DFT results

Crystal, System, Method, Remark, Result
a-TiO₂ (4.1 OH/nm²), "H2O adsorbed on a full inhibitor layer of butanethiol (bound by BuSH + OH* → C4H9S* + H2O; 2.7 per nm²), simulation cell cross-section 1.46 nm²", r²SCAN+rVV10, one patch of a glass that a learned potential made, shortest distance from the molecule's O to the surface's Ti 2.29 Å; net Bader charge of the adsorbed molecule 0.03 e
bare TiN(100) slab, "H2O adsorbed on a full inhibitor layer of 3-hexyne (bound by hexyne → C6H9* + ½ H2; 2.8 per nm²), simulation cell cross-section 1.78 nm²", r²SCAN+rVV10, -, shortest distance from the molecule's O to the surface's Ti 2.18 Å; net Bader charge of the adsorbed molecule -0.03 e
bare C54-TiSi2(001), "tricarbonyl(trimethylenemethane)ruthenium adsorbed on a full inhibitor layer of acetic acid (bound by AcOH → C2H3O2* + H*; 3.2 per nm²), less one molecule per cell,, 1.57 nm² cell", r²SCAN+rVV10, the slab has a lower form, shortest distance from the molecule's O to the surface's Ti 2.25 Å; height of the precursor's Ru above the undisturbed layer's top heavy atom 0.9 Å; net Bader charge of the adsorbed molecule -0.08 e